According to HSE06 ΔSCF on r2SCAN geometries, a-In–Ga–Zn–O with cation ratio In:Ga:Zn = 5:1:6 (no defects, quench #3) (remark: such values missed their lab check; a learned potential made the glass) has a change in the mean O 1s − In 3d binding energy difference relative to crystalline In<sub>2</sub>O<sub>3</sub> of -0.09 eV, a shift of the average ΔBE (O 1s − Ga 2p) from its value in crystalline β-Ga<sub>2</sub>O<sub>3</sub> of -0.47 eV and a change in the mean O 1s − Zn 2p binding energy difference relative to crystalline ZnO of -0.31 eV.
According to HSE06 ΔSCF on r2SCAN geometries, a-In–Ga–Zn–O with cation ratio In:Ga:Zn = 5:1:3 (undefected) (remark: such values missed their lab check; a learned potential made the glass) has a change in the mean binding-energy difference O 1s less In 3d (relative to crystalline In2O3, highest of 4 quenched samples) of 0.06 eV, a spread (1 SD) of the change in the mean O 1s − In 3d core-level binding energy separation among 4 quenched structures of 0.06 eV, a change in the mean binding-energy difference O 1s less Zn 2p (relative to crystalline ZnO, mean over 4 quenched samples) of -0.48 eV, a change in the mean binding-energy difference O 1s less Zn 2p (relative to crystalline ZnO, lowest of 4 quenched samples) of -0.55 eV, a change in the mean binding-energy difference O 1s less Zn 2p (relative to crystalline ZnO, highest of 4 quenched samples) of -0.35 eV and a spread (1 SD) of the change in the mean O 1s − Zn 2p core-level binding energy separation among 4 quenched structures of 0.09 eV.
At the LAK ΔSCF on r2SCAN geometries level, a-In–Ga–Zn–O with cation ratio In:Ga:Zn = 1:1:2 (no defects, quench #5) (remark: such values missed their lab check; a learned potential made the glass) shows a change in the mean O 1s − In 3d binding energy difference relative to crystalline In<sub>2</sub>O<sub>3</sub> of 0.22 eV, a shift of the average ΔBE (O 1s − Ga 2p) from its value in crystalline β-Ga<sub>2</sub>O<sub>3</sub> of -0.22 eV and a change in the mean O 1s − Zn 2p binding energy difference relative to crystalline ZnO of -0.33 eV.
At the r2SCAN ΔSCF level, amorphous InGaZnO4 (cooled at 270 K/ps) (defect-free, quenched sample 8) (remark: such values missed their lab check; a learned potential made the glass) shows a change in the mean O 1s − In 3d binding energy difference relative to crystalline In<sub>2</sub>O<sub>3</sub> of -0.01 eV, a shift of the average ΔBE (O 1s − Ga 2p) from its value in crystalline β-Ga<sub>2</sub>O<sub>3</sub> of -0.44 eV and a change in the mean O 1s − Zn 2p binding energy difference relative to crystalline ZnO of -0.64 eV.
At the r2SCAN ΔSCF level, a-In-Ga-O (cation ratio In:Ga = 1:1) (no defects, quench #2) (remark: such values missed their lab check; a learned potential made the glass) shows a change in the mean O 1s − In 3d binding energy difference relative to crystalline In<sub>2</sub>O<sub>3</sub> of 0.06 eV and a shift of the average ΔBE (O 1s − Ga 2p) from its value in crystalline β-Ga<sub>2</sub>O<sub>3</sub> of -0.36 eV.
According to HSE06 ΔSCF on r2SCAN geometries, a-In-Ga-O (cation ratio In:Ga = 3:1) (undefected) (remark: such values missed their lab check; a learned potential made the glass) has a change in the mean binding-energy difference O 1s less In 3d (relative to crystalline In2O3, highest of 4 quenched samples) of -0.01 eV and a spread (1 SD) of the change in the mean O 1s − In 3d core-level binding energy separation among 4 quenched structures of 0.04 eV.
According to HSE06 ΔSCF on r2SCAN geometries, a-In-Zn-O (cation ratio In:Zn = 1:1) (undefected) (remark: such values missed their lab check; a learned potential made the glass) has a change in the mean binding-energy difference O 1s less In 3d (relative to crystalline In2O3, mean over 4 quenched samples) of -0.09 eV, a change in the mean binding-energy difference O 1s less In 3d (relative to crystalline In2O3, lowest of 4 quenched samples) of -0.16 eV, a change in the mean binding-energy difference O 1s less In 3d (relative to crystalline In2O3, highest of 4 quenched samples) of -0.01 eV, a spread (1 SD) of the change in the mean O 1s − In 3d core-level binding energy separation among 4 quenched structures of 0.08 eV, a change in the mean binding-energy difference O 1s less Zn 2p (relative to crystalline ZnO, mean over 4 quenched samples) of -0.49 eV and a change in the mean binding-energy difference O 1s less Zn 2p (relative to crystalline ZnO, lowest of 4 quenched samples) of -0.55 eV.
According to LAK ΔSCF on r2SCAN geometries, a-In–Ga–Zn–O with cation ratio In:Ga:Zn = 4:2:3 (no defects, quench #1) (remark: such values missed their lab check; a learned potential made the glass) has a change in the mean O 1s − In 3d binding energy difference relative to crystalline In<sub>2</sub>O<sub>3</sub> of -0.04 eV, a shift of the average ΔBE (O 1s − Ga 2p) from its value in crystalline β-Ga<sub>2</sub>O<sub>3</sub> of -0.35 eV and a change in the mean O 1s − Zn 2p binding energy difference relative to crystalline ZnO of -0.25 eV.
According to HSE06 ΔSCF on r2SCAN geometries, amorphous In-Ga-Zn oxide (In:Ga:Zn = 2:2:1) (defect-free) (remark: such values missed their lab check; a learned potential made the glass) has a change in the mean binding-energy difference O 1s less In 3d (relative to crystalline In2O3, highest of 8 quenched samples) of 0.10 eV, a spread (1 SD) of the change in the mean O 1s − In 3d core-level binding energy separation among 8 quenched structures of 0.04 eV, a change in the mean binding-energy difference O 1s less Zn 2p (relative to crystalline ZnO, mean over 8 quenched samples) of -0.27 eV, a change in the mean binding-energy difference O 1s less Zn 2p (relative to crystalline ZnO, lowest of 8 quenched samples) of -0.42 eV, a change in the mean binding-energy difference O 1s less Zn 2p (relative to crystalline ZnO, highest of 8 quenched samples) of -0.16 eV and a spread (1 SD) of the change in the mean O 1s − Zn 2p core-level binding energy separation among 8 quenched structures of 0.1 eV.
At the r2SCAN ΔSCF level, a-In–Ga–Zn–O with cation ratio In:Ga:Zn = 1:2:1 (no defects, quench #2) (remark: such values missed their lab check; a learned potential made the glass) shows a change in the mean O 1s − In 3d binding energy difference relative to crystalline In<sub>2</sub>O<sub>3</sub> of 0.08 eV, a shift of the average ΔBE (O 1s − Ga 2p) from its value in crystalline β-Ga<sub>2</sub>O<sub>3</sub> of -0.27 eV and a change in the mean O 1s − Zn 2p binding energy difference relative to crystalline ZnO of -0.36 eV.